First-principles data

With transition-state theory on HSE06//r2SCAN+rVV10 with r2SCAN+rVV10's prefactor, we obtain for a single V adatom on bare MgO(100) (remark: the same calculation in r2SCAN+rVV10 missed its lab check on barriers; functionals disagree on its spin) a rate per path of hopping in the easiest direction (25 °C) of 38000 s⁻¹, a rate per path of hopping in the easiest direction (100 °C) of 1.3e+06 s⁻¹, a rate per path of hopping in the easiest direction (250 °C) of 7.1e+07 s⁻¹ and a rate per path of hopping in the easiest direction (400 °C) of 6.6e+08 s⁻¹. Calculations on S on O's site in monoclinic ZrO2 (space group P21/c) (charge +3, spin 1/2, on the O site with 3 Zr at a mean 2.09 Å, about C1 symmetry, nucleus: O with 3 Zr at 2.11 to 2.27 Å and 1 S at 2.20 Å, 2.2 Å from the atom with the most spin) with HSE06 (remark: this charge is never the stable one) yield a net p spin on the atom (in its PAW sphere) of 0.106 electrons. Calculations on the reaction Ru(tmm)* → Ru(CH2C(CH)CH2)* + H* on Al/Ru-terminated RuAl(110) (tmm: trimethylenemethane) with harmonic transition-state theory on rev-vdW-DF2 (remark: this method missed its lab check on barriers) yield a log10 of the forward rate constant in s⁻¹ (200 °C) of 11.2, a log10 of the forward rate constant in s⁻¹ (300 °C) of 11.6, a log10 of the forward rate constant in s⁻¹ (400 °C) of 11.8 and a log10 of the backward rate constant in s⁻¹ (300 °C, per site at unit coverages) of 9.0. With HSE06 on r2SCAN geometries, we obtain for an In atom (bonded to 6 O at 2.06 to 2.29 Å) in amorphous indium gallium oxide with an atomic In:Ga ratio of 1:1 (quenched structure 7, no defects) (remark: such values missed their lab check, which had only other elements; a learned potential made the glass) a quadrupole coupling C_Q of ¹¹⁵In of 75 MHz. Calculations on H-terminated Ge(111) (one H per top Ge) with 7.2 O per nm² adsorbed (surface unit cell of 1.25 nm²) with r2SCAN+rVV10 (remark: this method missed its lab check on level shifts) yield a highest occupied level of the slab's upper half (relative to vacuum) of -4.88 eV and a lowest unoccupied level of the slab's upper half (relative to vacuum) of -4.27 eV. Calculations on H<sub>i</sub>–v<sub>O</sub> in zircon (ZrSiO<sub>4</sub>) (charge -2, spin 1/2, about C1 symmetry, nucleus: O with 1 Si at 1.62 Å and 2 Zr at 2.10 to 2.29 Å, 2.29 Å from the atom with the most spin) with r2SCAN on HSE06 geometries (remark: in a test radical the isotropic part was over 25% off the all-electron value) yield an isotropic ¹⁷O hyperfine coupling a of -7.23 MHz and an axial ¹⁷O hyperfine coupling b (A∥ = a + 2b) of -3.31 MHz. With r2SCAN+rVV10 on rescaled rev-vdW-DF2 geometries, we obtain for atomic N on the Cu(110) surface (1.8 N atoms/nm², most stable site) (remark: the same calculation in rev-vdW-DF2 missed its lab check on pure metals) an adsorption energy (N taken from gaseous NH3 minus 3/2 H2, negative if exothermic) of 1.76 eV. Calculations on the reaction In-O + HCl → In-Cl + H-O of one molecule with one In-O bond in a-InGaZnO<sub>4</sub> (one 2.12 Å bond, chosen for its low-lying saddle point, between the attacked In (bonded to 6 O) and the leaving O (bonded to 1 Zn and 2 In, at 116° and 138° to the bond)) with PBE0-D3(BJ) on r2SCAN+rVV10 geometries (remark: the same calculation in r2SCAN+rVV10 missed its lab check on reaction energies; a learned potential made the glass; other bonds change too; the search is unsure in glasses with a metal; the molecule falls apart with no barrier) yield a reaction energy (from the free gas and the empty glass, negative if favourable) of -0.49 eV. Calculations on Mn<sub>Ga</sub>–In<sub>Ga</sub> in gallium mononitride (charge 0, spin 2, about Cs symmetry, nucleus: Ga with 4 N at 1.94 to 1.95 Å, 3.15 Å from the atom with the most spin, mean of 2 alike) with r2SCAN on HSE06 geometries (remark: the isotropic part lacks core polarization; in a test radical the isotropic part was over 25% off the all-electron value) yield an isotropic ⁶⁹Ga hyperfine coupling a of 17.8 MHz and an axial ⁶⁹Ga hyperfine coupling b (A∥ = a + 2b) of 0.90 MHz. Calculations on Br on the As site in CuAu-I AlGaAs$_2$ (ordered phase of the alloy) with HSE06 yield a transition level above valence band (+2/0) of 1.46 eV and a transition level below conduction band (+2/0) of 0.39 eV. With r2SCAN+rVV10//rev-vdW-DF2, we obtain for solid La(thd)3(C7H10N2) (C7H10N2 has SMILES CN(C)c1ccncc1) (molecular crystal, sp. gr. P21, primitive cell with 2 formula units, hypothetical packing borrowed from the Sm analogue) (remark: the same calculation in rev-vdW-DF2 missed its lab check on differences between like compounds) a static sublimation energy (no vibrations) of 228.2 kJ/mol and a sublimation enthalpy at 298 K (estimated as the static energy minus 2RT) of 223.2 kJ/mol. Calculations on the ligand transfer F* + Zn(C2H5)2 → C2H5* + ZnF(C2H5), which hands C2H5 to a top Al atom (originally bonded to 2 O and 2 F) on a-Al<sub>2</sub>O<sub>3</sub> surface, F surface density 7.2 nm⁻² (surface unit cell of 1.11 nm²) with ωB97M-V//r2SCAN+rVV10 (remark: r2SCAN+rVV10 missed its lab check on barriers; one patch of a glass that a learned potential made; the surface is metastable, as it has a lower form) yield an activation barrier (from the adsorbed state) of 0.56 eV, a transition-state energy (relative to the separated reactants) of -0.29 eV and a reverse barrier (from the adsorbed products) of 0.25 eV. Calculations on an O atom (bonded to 4 In; 3.05 Å from the defect) at an O vacancy with one H 2.3 Å away (charge -1; as H on metal; the missing O was bonded to 3 In; the metals nearest to the vacant site are In at 1.3 Å, In at 2.0 Å, In at 2.5 Å, In at 3.7 Å and In at 3.8 Å) in amorphous indium gallium oxide with an atomic In:Ga ratio of 3:1 with r²SCAN (remark: such values missed their lab check; a learned potential made the glass; the structure isn't a minimum in HSE06; it may ionize in a larger cell; metals trap two of the electrons, and in HSE06 such forms are almost never as stable as charge +1) yield a quadrupole coupling C_Q of ¹⁷O of 2.75 MHz and a field-gradient asymmetry η of 0.10. With rev-vdW-DF2 on r2SCAN+rVV10 geometries, we obtain for one Li atom on free-standing pristine graphene, at 2% biaxial tension (remark: the same calculation in r2SCAN+rVV10 missed its lab check) a binding energy (at its deepest site, against the free atom, positive if bound) of 1.50 eV and an energy relative to the free atom (at the transition state for passing through) of 5.12 eV. With HSE06, we obtain for v<sub>O</sub>–Y<sub>Hf</sub> in zircon-type hafnium(IV) silicate (charge 0, spin 1/2, about Cs symmetry, nucleus: O with 1 Si at 1.62 Å, 1 Hf at 2.11 Å and 1 Y at 2.33 Å, 3.5 Å from the atom with the most spin, mean of 2 alike) (remark: this charge is never the stable one) a principal ¹⁷O hyperfine value (smallest in size) of -2.30 MHz, a principal ¹⁷O hyperfine value (middle in size) of -2.40 MHz, a principal ¹⁷O hyperfine value (largest in size) of -7.90 MHz and a core-polarization part of the isotropic ¹⁷O hyperfine coupling of 1.30 MHz. Calculations on a freestanding ZrO<sub>2</sub> membrane with (-111) faces and 6 cation layers, derived from the monoclinic P21/c polymorph (2×1 in-plane supercell, bare slab, 2 La replacing Zr plus 1 O vacancy in a 89 Å² cell, dopants in the film's middle layers) with r2SCAN+rVV10 (remark: not checked against measurements) yield a mean effective coordination number of La of 6.25, a mean bond length of La of 2.379 Å, a mean Bader charge of La of 2.14 e, a shortest distance from La to La of 3.77 Å, a shortest distance from La to O vacancy of 1.65 Å and a mean change in the bond vectors far from the dopants of 0.02 Å. Calculations on the aqueous cleavage of the Ta-O bond of TaO(OH)2-OTaO(OH)2 (a cluster model of Ta2O5) by HF (6 further explicit waters, etchant at 1 mol/L, a path on which the metal first binds the new group) with ωB97M-V/C-PCM//B3LYP-D4 (remark: this method missed its lab check; includes the metal's uptake of water; the metal may hold too few waters; forms with a further bridge, which can be much lower, were left out) yield a Gibbs energy of the reactant complex relative to the separated reactants (25 °C) of -152.7 kJ/mol, a Gibbs energy of the first transition state relative to the separated reactants (Ta-F forms and 2 H transfers, 25 °C) of -119.1 kJ/mol, a Gibbs energy of the first intermediate relative to the separated reactants (with the bond whole and a new group other than water on the metal, 25 °C) of -198.5 kJ/mol, a Gibbs energy of the second transition state relative to the separated reactants (H transfer, 25 °C) of -139.0 kJ/mol, a Gibbs energy of the second intermediate relative to the separated reactants (with the bond whole and a new group other than water on the metal, 25 °C) of -164.1 kJ/mol and a Gibbs energy of the third transition state relative to the separated reactants (Ta-O breaks, 25 °C) of -122.4 kJ/mol. With HSE06 + transition-state theory with a kT/h prefactor, we obtain for Ge dangling bond with two Ge and one O back bonds near the Ge(001)/GeO<sub>2</sub> interface (0.9 Å into the Ge from interface 1, total charge 0, reaction: Ge-F + H2O → Ge-OH + HF) (remark: one path at one site in one model; more than one step, with one saddle converged; not checked against measurements) a log10 of the zero-point-corrected forward rate per second (at 125 °C) of 3.4, a log10 of the zero-point-corrected forward rate per second (at 400 °C) of 7.5, a log10 of the zero-point-corrected reverse rate per second (at 125 °C) of 4.2 and a log10 of the zero-point-corrected reverse rate per second (at 400 °C) of 8.0. Calculations on an In atom (with a share of the trapped electrons; neighbours O at 2.14, 2.19, 2.24 and 2.38 Å; nearest metal Zn at 2.84 Å; 1.81 Å from the defect) at an O vacancy holding one H (charge -1; as H on metal; the missing O was bonded to 2 In and 2 Zn; nearest metals Zn at 1.8 Å, In at 1.8 Å, Zn at 2.3 Å, In at 2.3 Å and Zn at 3.3 Å) in amorphous In-Zn oxide (In:Zn = 2:1) with r²SCAN (remark: not checked against measurements; a learned potential made the glass; the structure isn't a minimum in HSE06; it may ionize in a larger cell; metals trap two of the electrons, and in HSE06 such forms are almost never as stable as charge +1; without the cell's charged background, about 0.2 eV higher per unit of positive charge; with the core hole its sign may differ) yield an initial-state In 1s binding-energy shift (relative to its element's mean in the defect-free film) of 0.21 eV and an initial-state In 1s binding-energy shift (relative to the same atom without the defect) of 0.03 eV. Calculations on the aqueous cleavage of the Si-O bond of Si(OH)3-OB(OH)3⁻ (a cluster model of borosilicate glass) by HO2⁻ (keeping its O-O bond) (with 3 extra explicit water molecules and 1 M etchant, via an associative route) with ωB97M-V/SMD//B3LYP-D4 (remark: this method missed its lab check; continuum solvation is poor at so high a charge) yield a gas-phase electronic part of the Gibbs energy barrier at 25 °C of 201.9 kJ/mol, a continuum solvation part of the Gibbs energy barrier at 25 °C of -207.7 kJ/mol, a zero-point part of the Gibbs energy barrier at 25 °C of 8.5 kJ/mol, a thermal enthalpy part of the Gibbs energy barrier at 25 °C of -5.5 kJ/mol and an entropic (-TΔS) part of the Gibbs energy barrier at 25 °C of 66.0 kJ/mol. With HSE06, we obtain for C on O's site with added H near the interface of amorphous Al2O3 on β-Ga2O3(-201) (3.4 Å into the β-Ga2O3 from interface 1) (remark: one site in one model; not checked against measurements) a binding energy (positive if bound) relative to a free H atom (charge +2 before and after) of 2.71 eV, a binding energy (positive if bound) relative to a free H atom (charge +1 before and after) of 3.61 eV, a binding energy (positive if bound) relative to a free H atom (charge 0 before and after) of 3.93 eV, a binding energy (positive if bound) relative to a free H atom (charge -1 before and after) of 4.13 eV and a binding energy (positive if bound) relative to a free H atom (Fermi level at the CBM of β-Ga2O3) of 3.91 eV. Calculations on the reaction HI* + F* → HF* + I* on Mo(110) precovered with 10.7 F per nm² (1.12 nm² cell) with rev-vdW-DF2 (remark: not checked against measurements; an adsorbed state may be short-lived; the layer rearranges into a higher form than its reference, and a lower one may exist; the layer has a lower arrangement that the search missed) yield a reaction energy (each species adsorbed separately) of -1.04 eV. Calculations on an O atom (bonded to 3 In and 1 Ga; 3.81 Å from the defect) at interstitial H (charge -1; as a hydroxyl; nearest metals In at 2.5 Å, Ga at 2.7 Å, In at 2.8 Å, In at 2.8 Å and Ga at 2.9 Å) in amorphous indium gallium oxide with an atomic In:Ga ratio of 2:1 with LAK on r2SCAN geometries (remark: such values missed their lab check; a learned potential made the glass; it may ionize in a larger cell; metals trap two of the electrons, and in HSE06 such forms are almost never as stable as charge +1; includes a lasting rearrangement of the glass) yield a quadrupole coupling C_Q of ¹⁷O of 2.03 MHz. Calculations on Li<sub>i</sub>–C<sub>O</sub> in beta-gallium sesquioxide (space group C2/m) (q = -1, 4-fold coordinated O site, host O–Ga bond lengths 1.87–2.07 Å) with r²SCAN (remark: such values missed their lab check, which had only other elements) yield an initial-state Ga 2p binding-energy shift from the perfect crystal (one atom 1.8 Å from the defect's centre, the lower in value of 2 sorts there) of -0.70 eV, an initial-state Ga 2p binding-energy shift from the perfect crystal (one atom 1.8 Å from the defect's centre, the higher in value of 2 sorts there) of -0.57 eV, an initial-state Ga 2p binding-energy shift from the perfect crystal (mean over 2 atoms 2.8 Å from the defect's centre) of -0.89 eV and an initial-state Ga 2p binding-energy shift from the perfect crystal (mean over 2 atoms 3.5 Å from the defect's centre) of -0.23 eV. Calculations on Y<sub>Zr</sub>–W<sub>Hf</sub> in hafnium zirconate (space group Pc) (polar orthorhombic phase, Hf and Zr in alternate (001) planes, charge -1, spin 1, about C1 symmetry, nucleus: W with 7 O at 1.96 to 2.28 Å, part of the defect and with the most spin) with HSE06 (remark: transition-metal guests' couplings missed their lab check; much of the isotropic part may be the PAW potential's error; the PAW potential made test molecules' isotropic parts too large; the orbital term is left out, and may be large; the isotropic part lacks core polarization; in a test radical the isotropic part was over 25% off the all-electron value) yield a principal ¹⁸³W hyperfine value (smallest in size) of -159 MHz, a principal ¹⁸³W hyperfine value (middle in size) of -186 MHz and a principal ¹⁸³W hyperfine value (largest in size) of -190 MHz. Calculations on a Si dangling bond (backed by three Si, a model of the Pb1 centre) with added H near the interface of SiO2 on Si(001) (model 2) (1.1 Å into the Si from interface 2) with HISS (remark: one site in one model; shallow levels aren't counted; a lower structure may be missing) yield a stable charge across the gap of Si of 0.00 e. With r2SCAN+rVV10, we obtain for the band of the Si-O stretch of OH bonded to Si (mixed with the bend of OH bonded to Si; motion of the slab's own bonds; the lower in wavenumber of 2 such; one mode per cell) at the reacting site before the step O-HfCl3* + Me2NNH2 → O-HfCl2(NHNMe2)* + HCl (earlier: HfCl4 binds at O-H and loses Cl as HCl) on α-cristobalite SiO2(101) with 4.9 single silanols per nm² (1.6 nm² cell) (remark: such values missed their lab check in r2SCAN+rVV10) a harmonic wavenumber of 890 cm-1. With ωB97X-D3(BJ), we obtain for a gas-phase ligand-exchange intermediate (reactants Ga(C<sub>2</sub>H<sub>5</sub>)<sub>3</sub> + Ga(CH<sub>3</sub>)<sub>3</sub>, products Ga(C<sub>2</sub>H<sub>5</sub>)<sub>2</sub>(CH<sub>3</sub>) + Ga(C<sub>2</sub>H<sub>5</sub>)(CH<sub>3</sub>)<sub>2</sub>) (off-pathway species, S = 0, with both reactant-side and product-side bonds) an entropy at 298 K and 1 bar relative to the separated reactants of -198.5 J/(mol K), a Ga-Ga distance (additional bond between the two reactants) of 2.57 Å, a Ga-Ga Mayer bond order (additional bond between the two reactants) of 0.23 and a total Hirshfeld charge on the first reactant's atoms of 0.00 e. With r²SCAN, we obtain for a Ga atom (neighbours O at 1.85, 1.86, 1.88 and 1.88 Å; nearest metal Ga at 3.13 Å; 4.32 Å from the defect) at an O vacancy holding one H (charge 0; as H on metal; the missing O was bonded to 2 Ga and 2 Zn; nearest metals Zn at 1.9 Å, Ga at 2.0 Å, Zn at 2.4 Å, Ga at 2.4 Å and Zn at 3.4 Å) in amorphous Ga-Zn oxide (Ga:Zn = 2:1) (remark: a learned potential made the glass; it may ionize in a larger cell; this form is never the stable one in HSE06) a net s spin on the atom (in its PAW sphere) of 0.008 electrons, a net p spin on the atom (in its PAW sphere) of 0.003 electrons and a net d spin on the atom (in its PAW sphere) of 0.001 electrons. With DD-r2SCAN, we obtain for v<sub>Si</sub>–O<sub>C</sub> in zinc-blende carborundum (global-minimum configuration found for each charge state) (remark: the spin is unsure; not checked against measurements) a transition level above valence band (0/-1) of 2.34 eV, a pressure coefficient of the transition level's height above the valence band (0/-1) of 4 meV/GPa and a pressure coefficient of the transition level's depth below the conduction band (0/-1) of -6 meV/GPa. Calculations on an ordered monolayer of the amine C6H7N (R-NH2 → RNH2*, R = phenyl) on bare tetragonal SrTiO3(001), TiO2-ended (coverage 2.2 molecules nm⁻², 2 per surface cell) with r2SCAN+rVV10 on rev-vdW-DF2 geometries (remark: this kind of calculation missed its lab check; such changes were mostly too negative) yield a change in work function on coating (the step in the vacuum level, with no band bending) of -1.27 eV. With ωB97X-D3(BJ), we obtain for the reactant complex of the gas-phase ligand exchange NiH(tmeda)Cl + AlH3 → NiH2(tmeda) + AlH2Cl (triplet; tmeda: tetramethylethylenediamine) a Ni-Cl distance (bond that the reaction breaks) of 2.24 Å, a Ni-Cl Mayer bond order (bond that the reaction breaks) of 0.81, a Al-H distance (bond that the reaction breaks) of 1.68 Å, a Al-H Mayer bond order (bond that the reaction breaks) of 0.61, a Ni-H distance (bond that the reaction forms) of 1.77 Å and a Ni-H Mayer bond order (bond that the reaction forms) of 0.34.